r2SCAN+rVV10 predicts that Eu3Br5Cl [Imm2] has a magnetic moment per atom of 2.3 μB per atom.

r2SCAN gives Pd9Ca2B5 [#156] a magnetic moment per atom of 0.0 μB per atom.

r2SCAN+rVV10 predicts that FeO2H [#13] has a magnetic moment per atom of 0.0 μB per atom.

r2SCAN+rVV10 gives Bi3SbTe3 [#160] a magnetic moment per atom of 0.0 μB per atom.

r2SCAN+rVV10 gives Ir3SbS7 [#146] a magnetic moment per atom of 0.0 μB per atom.

r2SCAN+rVV10 gives NbK2Br4F2 [#12] a magnetic moment per atom of 0.0 μB per atom.

r2SCAN+U predicts that Al3FeO6 [#146] has a magnetic moment per atom of 0.0 μB per atom.

r2SCAN predicts that WCrCl6 [#8] has a magnetic moment per atom of 0.5 μB per atom.

r2SCAN+rVV10 predicts that BeCsSbSe3 [#36] has a magnetic moment per atom of 0.0 μB per atom.

HSE06 gives BeB2O4 [#33] a magnetic moment per atom of 0.0 μB per atom.

HSE06 gives Na2ZnSiO4 [I-4] a magnetic moment per atom of 0.0 μB per atom.

r2SCAN predicts that PtLiAs [#194] has a magnetic moment per atom of 0.0 μB per atom.